Calculated properties

Task: estimate the r2SCAN result for the Σ75 (7-51)[11-2] symmetric tilt grain boundary in fcc Rh.
Answer: r_max of interstitial sites (site centre to nearest nucleus) 2.01 Å

Q: What does ωB97M-V//ωB97X-D3(BJ) give for the gas-phase ion-pair formation e⁻ + Ga(SiMe3)Cl2 → Ga(SiMe3)Cl⁺ (rearranged) + Cl⁻ + e⁻ (remark: not checked against measurements)?
A: The thermochemical onset at 0 K is 6.01 eV.